With r2SCAN ΔSCF on r2SCAN+rVV10 geometries, we obtain for a C atom (bonded to 3 H and O; one of 4 alike) of intact adsorbed Hf(OMe)4 on pristine Cu(111) (adsorbate coverage of 1.14 per nm²) (remark: not checked against measurements) a core-level C 1s binding-energy shift (relative to C bonded to 3 H and O in gaseous Hf(OMe)4, after adding the adsorbate-free surface's work function) of -0.85 eV, an initial-state part of the C 1s shift (relative to C bonded to 3 H and O in gaseous Hf(OMe)4, after adding the adsorbate-free surface's work function) of 0.94 eV and a final-state (screening) part of the C 1s shift (relative to C bonded to 3 H and O in gaseous Hf(OMe)4, after adding the adsorbate-free surface's work function) of -1.79 eV.

Calculations on the gas-phase dissociative ionization e⁻ + Nb(NMe2)4 → Nb(NMe2)3 + NMe2⁺ + 2 e⁻ with ωB97M-V//ωB97X-D3(BJ) (remark: not checked against measurements; a ground state's spin is unsure; the ion is taken intact, though it has a lower isomer) yield a 0 K thermochemical limit for the reaction of 12.40 eV.

With r2SCAN on r2SCAN+rVV10 geometries, we obtain for the adsorbed product of the step O-MoCl4* + HCOOH → O-MoCl3(O2CH)* + HCl (earlier: MoCl5 binds at O-H and loses Cl as HCl) on silanol-terminated SiO₂ (α-cristobalite, (101) face) with 4.9 single ≡Si–OH sites per nm² (adsorbate coverage of 0.61 per nm²) (remark: the product may have lower forms) an adsorbate-induced vacuum level shift relative to the adsorbate-free surface of -0.12 eV.

With rev-vdW-DF2, we obtain for an ordered monolayer of the silanetriol C11H26O3Si (O-H* + R-Si(OH)3 → O-Si(OH)2R* + H2O, R = undecyl) on OH-terminated α-Al₂O₃(0001) with a bridging OH density of 15.3 nm⁻² (molecular coverage 3.41 nm⁻², 2 per periodic cell) (remark: this kind of calculation missed its lab check; such changes were mostly too negative; the silanes aren't cross-linked) a coating-induced work function change Δφ from the vacuum level shift under flat-band conditions of 1.48 eV.

Calculations on the reaction HfNCl* → HfN* + Cl* on Hf/N-terminated HfN(100) with harmonic transition-state theory on optB88-vdW//rev-vdW-DF2 (remark: the same calculation in rev-vdW-DF2 missed its lab check on barriers; the program warned about an electronic state) yield a log10 of the forward rate constant in s⁻¹ at 200 °C of 5.7, a log10 of the forward rate constant in s⁻¹ at 300 °C of 6.9, a log10 of the forward rate constant in s⁻¹ at 400 °C of 7.7 and a log10(k_rev/s⁻¹) at 300 °C, per site at unit coverages of 9.7.

Calculations on an isolated neutral Cl–Zn atom pair (interaction energy as a fraction of the bare internuclear repulsion, lowest state identified) with scalar-relativistic r2SCAN (remark: not checked against measurements) yield a V(r)/[Z₁Z₂e²/(4πε₀r)] at a separation of 0.5 Å of 0.0674, a V(r)/[Z₁Z₂e²/(4πε₀r)] at a separation of 0.6 Å of 0.0443, a V(r)/[Z₁Z₂e²/(4πε₀r)] at a separation of 0.7 Å of 0.0287, a V(r)/[Z₁Z₂e²/(4πε₀r)] at a separation of 0.8 Å of 0.0192, a V(r)/[Z₁Z₂e²/(4πε₀r)] at a separation of 0.9 Å of 0.0134 and a V(r)/[Z₁Z₂e²/(4πε₀r)] at a separation of 1 Å of 0.00950.

Calculations on As_Si substitutional defect at the coincidence-site interface of tetragonal-phase WSi₂(110) and N-terminated TiN(111) (1 solute per 0.71 nm², 4:9 surface unit cell match, twist angle 0.2°, TiN strain 1.2% and 0.4%) with DFT (r2SCAN) (remark: this method missed its lab check; an idealized interface, with no sites tried inside the TiN) yield a free-surface minus interface segregation energy per solute atom (Rice-Wang, negative = embrittling), with the solute on the WSi₂ fracture surface of -1.55 eV and a solute effect on work of separation, ΔW_sep per unit area, solute on the WSi₂ cleavage surface of -0.35 J/m^2.

Calculations on Rh(CH₂CCH₂)(CO)₂ on Si-terminated MnP-type RhSi(011), axes b < a < c with rev-vdW-DF2 (remark: this method missed its lab check) yield an E_f (vs. Rh(s), CH₄(g), H₂O(g), H₂(g)) of 5.02 eV.

Calculations on an In atom (bonded to 6 O; 2.61 Å from the defect) at an O vacancy holding two H (charge +2; as one H on metal and a hydroxyl; the missing O was bonded to 2 Ga and 1 Zn; nearest metals Ga at 2.0 Å, Zn at 2.1 Å, Ga at 2.5 Å, Ga at 3.1 Å and In at 3.4 Å) in InGaZnO₄ in the amorphous phase with HSE06 on r2SCAN geometries (remark: such values missed their lab check, which had only other elements; a learned potential made the glass) yield a ¹¹⁵In nuclear quadrupole coupling constant (C_Q) of -139 MHz.

With r2SCAN+rVV10, we obtain for the etch step (*Ge)2(*GeH)GeH + CF3(g) → (*Ge)2(*GeH)Ge• + CHF3(g) (CF3• taking H) on H/Ge(100)-(2×1) with H-Ge-Ge-H dimers (1.28 nm² supercell) (remark: this method missed its lab check on barriers; no saddle was found; semilocal DFT tends to lower or remove radicals' barriers) an activation energy relative to the start of the reaction path of 0.00 eV and an overall energy barrier (largest increase from any state to a subsequent one, including desorption) of 0.18 eV.

Calculations on the reaction Al(CH3CH(CH2)CH3)* → Al* + CH3CH(CH2)CH3* on Al/Sc-terminated Al3Sc(111) precovered with 13.8 Al per nm² (1.16 nm² surface supercell) with RPBE//rev-vdW-DF2 (remark: this method puts whole depositions too far uphill) yield a reaction energy at infinite separation of the adsorbed species of 0.63 eV.

With RPBE//rev-vdW-DF2, we obtain for the conversion of surface-bound NH₃ to surface-bound NH₂ and one H adatom on Rh(111) with acac preadsorbed at an areal density of 1.9 nm⁻² (1.57 nm² cell, acac: acetylacetonate) an activation barrier relative to the adsorbed reactant of 1.57 eV and a reverse activation barrier from the separately adsorbed products of 1.17 eV.

With DFT (r2SCAN), we obtain for SiGe (F-43m) with Sn on 6.25% of the Ge sites (1.5×10²¹ cm⁻³) (ordered alloy, periodic array of neutral dopants, at the undoped r2SCAN lattice, no spin-orbit coupling) (remark: not checked against measurements) a valence-band shift ΔEv relative to the undoped crystal, aligned at the host cores of 0.047 eV, a spectral weight PKm(k) of the valence band edge state of 98 %, a tin character of the valence band edge of 5.8 %, a doping-induced conduction band edge shift (aligned at the host cores) of 0.006 eV, a spectral weight retained by the conduction band edge of 99 % and a CBM weight on Sn of 3.9 %.

With HISS, we obtain for Rh replacing Si in beta-Si₃N₄ (space group P6₃/m, #176) (spin magnetic moments of 0 and 1 μB in charge states +1 and 0, respectively) (remark: such barriers missed their lab check, and real ones can be far lower) a hole capture barrier Eb (classical, CCD, initial charge state q = 0) of 0.14 eV and a ΔEb for h⁺ capture (Marcus), initial charge state 0 of 0.10 eV.

With RPBE ΔSCF on r2SCAN+rVV10 geometries, we obtain for an O atom (bonded to C, and to Ru of the surface; one of 2 alike) of intact adsorbed CoCp(CO)2 on Ru(0001)-p(2×2)-O (θ = 1/4, hcp sites) (adsorbate coverage of 0.99 per nm²) (remark: its lab check passed, but had no case like this) an O 1s BE (vs. EF, one-point calibration to experiment) of 530.99 eV.

Calculations on gaseous SO (name: sulfur monoxide) with ωB97M-V//ωB97X-D3(BJ) yield a spin multiplicity of the ground state of 3.

With scalar-relativistic CCSD(T), we obtain for an isolated pair of neutral P and Re atoms (lowest electronic state found, relative to the separate atoms) (remark: not checked against measurements; lacks spin-orbit coupling, which matters here) a V(r = 1.5 Å) of 9.378 eV, a V(r = 1.6 Å) of 3.904 eV, a V(r = 1.8 Å) of -1.500 eV and a V(r = 2 Å) of -2.920 eV.

With scalar-relativistic r2SCAN, we obtain for an isolated neutral N–Tl atom pair (lowest electronic state found, classical scattering, repulsive part of the potential, vs. center-of-mass energy) (remark: not checked against measurements) an elastic momentum-transfer cross section Qm at 100 eV of 3.06 Å², an elastic momentum-transfer cross section Qm at 300 eV of 1.84 Å², an elastic momentum-transfer cross section Qm at 1000 eV of 0.941 Å² and an elastic momentum-transfer cross section Qm at 3000 eV of 0.447 Å².

With HSE06 on r2SCAN+rVV10 geometries, we obtain for the 180° polarization domain wall on (10-10) in wurtzite-structure BN (IDB* model of the zigzag inversion domain boundary, ε11 = ε22 = -4% (3 = polar axis)) (remark: not checked against measurements; the path didn't fully converge) a Peierls barrier of the domain wall per unit area of 1873.6 mJ/m².

Calculations on an In atom (neighbours O at 2.06, 2.08, 2.17, 2.19 and 2.24 Å; nearest metal In at 3.09 Å; 2.48 Å from the defect) at interstitial H (charge 0; as H on metal; nearest metals In at 2.0 Å, In at 2.2 Å, Ga at 2.3 Å, In at 2.5 Å and In at 3.3 Å) in amorphous indium gallium zinc oxide with an atomic ratio of In:Ga:Zn = 4:2:3 with LAK on r2SCAN geometries (remark: a learned potential made the glass; the isotropic part lacks core polarization; this form is never the stable one in HSE06) yield an isotropic part of the ¹¹⁵In hyperfine tensor of -62.0 MHz, a smallest-magnitude principal value of the ¹¹⁵In hyperfine tensor of -59.9 MHz, a principal value of A(¹¹⁵In) with the second-largest magnitude of -62.1 MHz and a principal ¹¹⁵In hyperfine coupling constant of greatest magnitude of -64.1 MHz.

With B3LYP-D4/C-PCM, we obtain for the aqueous cleavage of the Ge-Ge bond of Ge(GeH3)(OH)2-GeH3 (a cluster model of germanium) by acid hydrolysis with H3O⁺ (3 further explicit waters, etchant at 1 mol/L, direct path with no adduct) (remark: this method missed its lab check; probably too high, as the hydronium must stay beside the bond; ωB97M-V's barriers for Ge and SiGe are far above those from measured etch rates) a Gibbs energy change at 25 °C on going from the structure at the foot of the ωB97M-V barrier to the one at its top of 178.4 kJ mol⁻¹.

With transition-state theory on ωB97M-V//r2SCAN+rVV10, we obtain for tricarbonyl(trimethylenemethane)ruthenium adsorbed on a full inhibitor layer of (dimethylamino)trimethylsilane (bound by SiMe3(NMe2) + H* → SiC3H9* + C2H7N; 2.5 per nm²), less one molecule per cell, on amorphous Si2N2O with 1.7 NH2, 3.4 OH and 3.4 NH per nm² (1.18 nm² cell) (remark: not checked against measurements; one patch of a glass that a learned potential made; the slab has a lower form; with estimated vibrations) an Arrhenius Ea for molecular desorption at 250 °C of 0.58 eV, a log10 k_des (k_des in s⁻¹) for desorption of the intact molecule at 150 °C of 10.6, a log10 k_des (k_des in s⁻¹) for desorption of the intact molecule at 250 °C of 12.0 and a log10 k_des (k_des in s⁻¹) for desorption of the intact molecule at 350 °C of 12.9.

With r2SCAN molecular dynamics, we obtain for one impact of a neutral 25 eV Ar atom on fluorinated m-HfO₂(-111) slab with F coverage of 18.3 nm⁻² (incident along the normal, aimed at a point 0.1 Å from the highest Hf atom, on a line that passes 0.54 Å from F 1.8 Å above the top and 0.10 Å from Hf at the top, slab at 0 K, depths below the host's highest atom, negative above it) (remark: one trajectory, not a mean) a ΔPE at 204.3 fs of 9.32 eV.

With RPBE//rev-vdW-DF2, we obtain for the reaction IrCl(CO)3(g) + 1/6 (CH3)2NNH2(g) → Ir(s) + 1/3 HCN(g) + 3 CO(g) + HCl(g) (remark: this method missed its lab check, putting depositions too far uphill) an electronic reaction energy ΔEr of 2.45 eV, a free energy change of the reaction at 200 °C, 1 bar of each gas of 0.11 eV, a free energy change of the reaction at 300 °C, 1 bar of each gas of -0.32 eV and a free energy change of the reaction at 400 °C, 1 bar of each gas of -0.75 eV.